Computed values

According to rev-vdW-DF2, the reaction Zr(MeCp)(CH3)* → Zr(CH3)* + (MeCp)* on Al-terminated D023-ZrAl3(110) (remark: this method puts whole depositions too far uphill) has a reaction energy (each species adsorbed separately) of 1.51 eV.
At the r2SCAN ΔSCF on HSE06 geometries level, an Al atom (bonded to 3 O at 1.76 to 1.78 Å and 1 N at 1.89 Å; bonded to the added N; 5.2 Å into the amorphous Al2O3 from the interface) at an O vacancy with added N (charge +1; 5.3 Å into the amorphous Al2O3 from the interface) in a stack of amorphous Al2O3 on amorphous InGaZn4O7 (remark: atoms' shifts narrowly missed their lab check; one small model of the interface; the frozen core made Al's shifts 12% off in test molecules) shows a core-level Al 2p binding-energy shift (relative to the same atom without the defect) of 0.09 eV.
According to HSE06 on r2SCAN+rVV10 geometries, polar orthorhombic (Pca21) ZrO2 with uncompensated vacancies on 1.56% of the O sites (clamped to the polar phase's (111) plane at 0% biaxial strain, in its own lowest orientation, Zr32O63 cell) (remark: not checked against measurements) has an energy relative to the polar Pca21 film of 0.0 meV per formula unit.
According to PBEsol on HSE06 geometries, Ti_Hf in tetragonal HfSiO4 (space group I41/amd) (charge -1, spin 1/2, about D2d symmetry, nucleus: O with 1 Si at 1.62 Å and 2 Hf at 2.12 to 2.25 Å, 4.05 Å from the atom with the most spin, mean of 8 alike) has an isotropic ¹⁷O hyperfine coupling a of -0.44 MHz, an axial ¹⁷O hyperfine coupling b (A∥ = a + 2b) of -0.21 MHz and a net spin on the atom (in its Voronoi cell) of 0.001 electrons.
At the HSE06+D3(BJ) level, a Se vacancy–N complex near the amorphous Al2O3/monolayer WSe2 interface (1.6 Å into the monolayer WSe2 from interface 1) (remark: one site in one model) shows a net spin moment (charge state -1) of 0.00 μB, a length of the N atom's shortest bond, to W (charge state -1) of 2.009 Å and an intrinsic atomic orbital (IAO) charge of the N atom (charge state -1) of -0.75 e.
At the r2SCAN+rVV10 on rescaled rev-vdW-DF2 geometries level, the Zn_Ti defect 5.1 Å beneath the Si/Ti-terminated (0001) surface of Ti5Si3 (remark: the same calculation in rev-vdW-DF2 missed its lab check on pure metals; the slab may have a lower magnetic state) shows a substitution energy (Zn taken from solid Zn, Ti returned to solid Ti) of 1.92 eV.
At the RPBE on rescaled rev-vdW-DF2 geometries level, one S-for-Sc substitution 2.6 Å deep in ScSi(010) with Sc termination (axes c < a < b, S relaxes off the site) (remark: the same calculation in rev-vdW-DF2 missed its lab check on pure metals; run without spin, though it may be magnetic) shows a substitution energy (S taken from gaseous H2S minus H2, Sc returned to solid Sc) of 2.62 eV and a segregation energy (from the like site 4.8 Å deep, negative if this site is favored) of -0.04 eV.
According to rev-vdW-DF2, the band of the Si-O stretch of OH bonded to Si (the lower in wavenumber of 2 such; one mode per cell) at the reacting site after the step O-H* + O-MoOCl3* → (O)2MoOCl2* + HCl (earlier: MoOCl4 binds at O-H and loses Cl as HCl) on a-SiO2 surface at a coverage of 4.1 OH/nm² (1.5 nm² cell) (remark: not checked against measurements; one small patch, and a learned potential made the glass; the product may have lower forms) has an infrared intensity (per cell, field normal to the surface) of 2.1 km/mol.
At the r2SCAN+rVV10 level, the band of the symmetric C-H stretch of CH2 bonded to C and Ru (one mode per cell) at the reacting site after the step Pt(MeCp)Me3 → C9H15Pt* + H* (Pt(MeCp)Me3 dissociates at a C-H bond of the ring's methyl) on clean Ru(0001) (1.0 nm² cell) (remark: not checked against measurements; the product may have lower forms) shows an infrared intensity (per cell, field normal to the surface) of 1.7 km/mol.
According to HSE06 on r2SCAN geometries, an O atom (bonded to 1 Ga and 3 Zn; 3.49 Å from the defect) at an O vacancy holding one H (charge -1; as H on metal; the missing O was bonded to 1 Ga and 3 Zn; nearest metals Zn at 1.6 Å, Zn at 2.2 Å, Zn at 2.2 Å, Ga at 2.3 Å and Zn at 3.3 Å) in amorphous Ga-Zn oxide (Ga:Zn = 1:5) (remark: such values missed their lab check; a learned potential made the glass; it may ionize in a larger cell; metals trap two of the electrons, and in HSE06 such forms are almost never as stable as charge +1; the sign means little, as η is near 1) has a quadrupole coupling C_Q of ¹⁷O of 2.18 MHz.
According to DD-r2SCAN, As_Si-P_C in 4H-SiC (on the hexagonal site of C and the quasi-cubic site of Si, net spin 0 μB at charge +2 and 1 μB at charge +1, in a metastable form at charge +2) (remark: the same atoms are lower as another defect; one charge is never the lowest (negative U); the pair isn't bound at some charges; such values missed their lab check) has a relaxation energy (charge +2, from the geometry of charge +1) of 0.80 eV, a Huang Rhys factor (charge +2, from the geometry of charge +1) of 21, an effective phonon energy (charge +2, along the +2/+1 configuration coordinate) of 35 meV, an effective phonon energy (charge +1, along the +2/+1 configuration coordinate) of 31 meV and an emission width at 0 K (hole capture at charge +1) of 0.44 eV.
At the binary-encounter-Bethe (BEB) theory on Hartree-Fock orbitals with an ωB97M-V threshold level, gaseous TiI2 (name: titanium diiodide) (remark: not checked against measurements) shows a peak total electron-impact ionization cross section of 14.2 Å².
At the r²SCAN level, a Ga atom (with a share of the trapped electrons; neighbours O at 1.90, 1.96 and 1.97 Å; nearest metal Ga at 2.73 Å; 1.25 Å from the defect) at an O vacancy (charge 0; the missing O was bonded to 4 Ga; nearest metals Ga at 1.2 Å, Ga at 1.7 Å, Ga at 2.2 Å, Ga at 2.5 Å and Ga at 3.5 Å) in amorphous Ga2O3 (remark: a learned potential made the glass) shows a gain of s electrons in the atom's sphere (relative to the same atom without the defect) of 0.17.
According to DFT-LDA, sphalerite-type Zn0.67Mg0.33O with Sc occupying 4.17% of the cation sublattice and compensating vacancies occupying 2.08% of it (stress-free, one quasi-random Zn29Mg16Sc2O48 cell) (remark: not checked against measurements) has an energy relative to the wurtzite phase of 39.7 meV per formula unit.
According to r2SCAN+rVV10, the band of the rock of CH3 bonded to N (the 2nd highest in wavenumber of 3 such; 2 modes per cell) at the reacting site after the step SiMe3(NMe2) → SiMe3* + NMe2* on adsorbate-free β-Si3N4(0001) surface (1.5 nm² cell) (remark: not checked against measurements; the product may have lower forms) has an infrared intensity (per cell, field normal to the surface) of 0.2 km/mol.
At the transition-state theory on HSE06//r2SCAN+rVV10 with r2SCAN+rVV10's prefactor level, a single Ge adatom on bare wurtzite ZnO(10-10) (remark: the same calculation in r2SCAN+rVV10 missed its lab check on barriers; the adatom is metastable, as it's lower once it enters or rearranges the surface) shows a rate per path of hopping in the second easiest direction (25 °C) of 1.8e-13 s⁻¹, a rate per path of hopping in the second easiest direction (100 °C) of 2e-08 s⁻¹, a rate per path of hopping in the second easiest direction (250 °C) of 0.011 s⁻¹ and a rate per path of hopping in the second easiest direction (400 °C) of 16 s⁻¹.
At the collision theory for hard spheres 5 Å across level, the gas-phase insertion reaction of GeH2 with ScBr3 giving Sc(GeH2Br)Br2 (remark: not checked against measurements; no saddle was found, and the real rate may be far lower; may be far slower at low pressure) shows a log10 of an upper bound on the rate constant in cm³ molecule⁻¹ s⁻¹ (100 °C, high-pressure limit) of -9.5, a log10 of an upper bound on the rate constant in cm³ molecule⁻¹ s⁻¹ (200 °C, high-pressure limit) of -9.5, a log10 of an upper bound on the rate constant in cm³ molecule⁻¹ s⁻¹ (300 °C, high-pressure limit) of -9.4 and a log10 of an upper bound on the rate constant in cm³ molecule⁻¹ s⁻¹ (400 °C, high-pressure limit) of -9.4.
According to HSE, Os_Hf in monoclinic HfO2 (charge 0, spin 1, about C1 symmetry) has a net spin on all the Hf atoms of 0.03 electrons, a net spin on all the O atoms of 0.44 electrons and a net spin on all the Os atoms of 1.53 electrons.
At the r²SCAN level, cadmium diffusion by exchange with a vacancy in cubic HfN (space group Fm-3m) (on N's site, paired with a vacancy of N) (remark: this method missed its lab check) shows an activation energy of diffusion at a fixed vacancy concentration of 2.91 eV.
According to r²SCAN, an H atom (neighbours Ga at 1.69 Å (which has 4 O), Zn at 1.74 Å (4 O); nearest O at 2.44 and 2.53 Å) at an O vacancy holding two H (charge 0; as two H on metals; the missing O was bonded to 3 Ga; nearest metals Ga at 1.8 Å, Ga at 2.1 Å, Ga at 2.2 Å, Ga at 3.1 Å and Zn at 3.4 Å) in non-crystalline Ga-Zn oxide of metal composition Ga:Zn = 5:1 (remark: such values missed their lab check, which had only other elements; a learned potential made the glass) has a quadrupole coupling C_Q of ²H of 0.046 MHz and a field-gradient asymmetry η of 0.82.
At the TASK on r2SCAN geometries level, In2O3 (Ia-3) with Hf on 1.56% of the In sites (4.8×10²⁰ cm⁻³) (periodic array of neutral dopants, site beside 6 O, at the undoped r2SCAN lattice, site symmetry 2, no spin-orbit coupling) (remark: not checked against measurements; another form is close in energy, and other methods may prefer it) shows a dopant scattering potential for electrons (rms matrix element times cell volume, between states 0.54 Å⁻¹ apart and 0.99 eV from the band edge) of 48 eV Å³.
At the harmonic transition-state theory on optB88-vdW//rev-vdW-DF2 level, the elementary step RhCl(CO)2* + Si* → Rh(CO)2* + SiCl* on Rh(111) (remark: the same calculation in rev-vdW-DF2 missed its lab check on barriers; a ligand is bound by another atom than usual) shows a log10 of the backward rate constant in s⁻¹ (300 °C, per site at unit coverages) of 7.0.
At the ωB97M-V//ωB97X-D3(BJ) level, the gas-phase ligand exchange NbH3Cp2 + SiH2Cl2 → NbH2Cp2Cl + SiH3Cl (remark: not checked against measurements) shows a reaction enthalpy at 298 K of 16.5 kJ/mol, a Gibbs energy of reaction at 100 °C and 1 bar of 16.9 kJ/mol, a Gibbs energy of reaction at 200 °C and 1 bar of 17.1 kJ/mol, a Gibbs energy of reaction at 300 °C and 1 bar of 17.4 kJ/mol and a Gibbs energy of reaction at 400 °C and 1 bar of 17.8 kJ/mol.
At the PBEsol on HSE06 geometries level, B_Ga-Li_Ga in wurtzite GaN (space group P63mc) (charge -1, spin 1/2, about C1 symmetry, nucleus: B with 4 N at 1.61 to 1.66 Å, part of the defect, 1.61 Å from the atom with the most spin) shows an isotropic ¹¹B hyperfine coupling a of -15.2 MHz, an axial ¹¹B hyperfine coupling b (A∥ = a + 2b) of 1.93 MHz, a quadrupole coupling eQVzz/h of ¹¹B of 0.22 MHz and a net spin on the atom (in its Voronoi cell) of -0.005 electrons.
According to r²SCAN, La_Hf-Ta_Hf in HfZrO4 (space group Pc) (an ordered alloy, in its lowest form at each charge) (remark: the spin is unsure; not checked against measurements) has a lowest principal value of the elastic dipole (positive if it expands the crystal) (charge -2, Fermi level at the valence band top) of 11.9 eV, a middle principal value of the elastic dipole (positive if it expands the crystal) (charge -2, Fermi level at the valence band top) of 15.8 eV and a highest principal value of the elastic dipole (positive if it expands the crystal) (charge -2, Fermi level at the valence band top) of 29.4 eV.
At the binary-encounter-Bethe (BEB) theory on G0W0 levels//ωB97X-D3(BJ) level, gaseous AlMe2(CF3) (name: dimethyl(trifluoromethyl)aluminium) (remark: not checked against measurements) shows an electron energy at the peak of the ionization cross section of 86 eV.
At the r²SCAN level, an O atom (bonded to 1 In, 1 Ga and 1 Zn; 3.98 Å from the defect) at an O vacancy with one H 4.0 Å away (charge -1; as H on metal; the missing O was bonded to 1 In, 1 Ga and 1 Zn; the metals nearest to the vacant site are Ga at 1.4 Å, In at 1.7 Å, Zn at 2.2 Å, Zn at 3.3 Å and In at 3.5 Å) in a-InGaZnO4 (remark: not checked against measurements; a learned potential made the glass; metals trap two of the electrons, and in HSE06 such forms are almost never as stable as charge +1; without the cell's charged background, about 0.2 eV higher per unit of positive charge; with the core hole its sign may differ) shows an initial-state O 1s binding-energy shift (relative to its element's mean in the defect-free film) of -0.26 eV and an initial-state O 1s binding-energy shift (relative to the same atom without the defect) of 0.06 eV.
At the rev-vdW-DF2 level, CHCHCHCHC on η2-CuAl(001) with mixed Al/Cu termination (cell axes ordered b < c < a) (remark: this method missed its lab check) shows a formation energy (against CH4(g) and H2(g)) of 6.17 eV.
According to r²SCAN, Ge_Al-N_O in α-Al2O3 (space group R-3c) (in its lowest form at each charge) (remark: not checked against measurements) has a lowest principal value of the elastic dipole (positive if it expands the crystal) (charge 0) of 4.5 eV, a middle principal value of the elastic dipole (positive if it expands the crystal) (charge 0) of 5.3 eV and a highest principal value of the elastic dipole (positive if it expands the crystal) (charge 0) of 6.8 eV.
At the DD-PBE0 on HSE06 geometries level, Ca on Al's site next to a vacancy of N in wurtzite AlN (space group P63mc) (charge -1, spin 1/2, about C1 symmetry, nucleus: Al with 4 N at 1.89 to 1.91 Å, 3.02 Å from the atom with the most spin) shows a quadrupole coupling eQVzz/h of ²⁷Al of 1.71 MHz and a net spin on the atom (in its Voronoi cell) of 0.008 electrons.
At the harmonic transition-state theory on optB88-vdW//rev-vdW-DF2 level, dissociation of adsorbed SiH2I2 into SiH2I* and I* on Si-terminated MoSi2(112) (tetragonal phase) bearing 4.0 PF3 per nm² (1.24 nm² cell) (remark: the same calculation in rev-vdW-DF2 missed its lab check on clean surfaces' barriers; the layer has a lower arrangement that the search missed; the surface itself rearranges; counts from the reactant's rearranged layer; the top may be too high, as its layer is in a higher form than the reactant's; the search may have missed a lower arrangement of the layer; any barrier to entering the layer is left out; only an estimate, as no saddle converged) shows a log10 of the reaction probability per collision from the gas (300 °C, if the layer doesn't block it) of -3.1.
According to r²SCAN, interstitial H (charge +1) in amorphous phase of In-Ga-Zn-O with 1:3:2 cation stoichiometry (remark: not checked against measurements; a learned potential made the glass; with the core hole its sign may differ; some sites include a lasting rearrangement of the glass) has a scatter (1σ) of the initial-state O 1s binding-energy shift (among 35 sites, each averaged over the O other than a hydroxyl's within 4 Å of the defect, relative to the same atoms without it) of 0.07 eV.